{"formula": "Cu", "sg": "No. 225", "case": "ordered substitutional alloy with Cr occupying 1/16 of the Cu sites, Cu15Cr (neutral, Im-3m), loaded in tension along [110] with the transverse and shear stresses relaxed", "xc": "DFT (r2SCAN)", "magnetic moment (per 16-atom cell, at 0% tensile strain) [μB]": 4.14, "magnetic moment (per 16-atom cell, at 1% tensile strain) [μB]": 4.15, "magnetic moment (per 16-atom cell, at 2.5% tensile strain) [μB]": 4.16, "magnetic moment (per 16-atom cell, at 5% tensile strain) [μB]": 4.17, "magnetic moment (per 16-atom cell, at 6.2% tensile strain) [μB]": 4.18, "magnetic moment (per 16-atom cell, at 7.5% tensile strain) [μB]": 4.18}
{"formula": "hexagonal Co", "sg": "No. 194", "case": "pure shear stress on the (11-22) plane in the [11-2-3] direction", "xc": "DFT-PBEsol", "magnetic moment (per 2-atom cell, at 0% shear strain) [μB]": 3.14, "magnetic moment (per 2-atom cell, at 1.4% shear strain) [μB]": 3.14, "magnetic moment (per 2-atom cell, at 3.5% shear strain) [μB]": 3.14, "magnetic moment (per 2-atom cell, at 7% shear strain) [μB]": 3.13, "magnetic moment (per 2-atom cell, at 8.8% shear strain) [μB]": 3.14, "magnetic moment (per 2-atom cell, at 10.5% shear strain) [μB]": 3.15}